Calculated properties

GGA-PBEsol predicts that trigonal TiCrMo₂N₄ (space group P-3m1) has a formation energy of -0.90 eV/atom.

HSE06 hybrid DFT predicts that HfCuSi (space group P63/mmc) has a formation energy of -0.58 eV/atom.

GGA-PBEsol gives rhombohedral TiTaC (space group R3m) a formation energy of -0.63 eV/atom.

DFT-LDA gives monoclinic Pb₃Ru₂La₃ (space group C2/m) (remark: doubtful: it includes the strain energy of another functional's geometry) a formation energy of -0.41 eV/atom.